Computed values

compound & system & functional & remark & reaction enthalpy at 298 K [eV] \\
\hline
reaction 1/2 [RhCl(CO)2]2(g) + HCHO(g) → Rh(s) + 3 CO(g) + 1/2 H2(g) + HCl(g) & - & CCSD(T) with measured sublimation enthalpies & - & 0.85 \\
reaction Ni(acac)2(g) + 2 SiH2I2(g) → NiSi2(s) + 3 C2H2(g) + 4 CO(g) + 4 H2(g) + 4 HI(g) & acac: acetylacetonate & CCSD(T) with measured sublimation enthalpies and rev-vdW-DF2's formation energy of the solid & - & 11.18 \\
reaction RuH2(PF3)4(g) + 2 O2(g) → Ru(s) + 4 POF3(g) + H2(g) & - & ωB97M(2) with measured sublimation enthalpies & the same calculation in ωB97M-V missed its lab check & -9.26 \\
reaction 5/6 [Al(N(CH3)2)3]2(g) + 1/2 [CoCl2]2(g) → CoAl(s) + 2/3 AlCl3(g) + 5 CH3NCH2(g) + 5/2 H2(g) & - & ωB97M-V with measured sublimation enthalpies and rev-vdW-DF2's formation energy of the solid & this method missed its lab check & 5.28 \\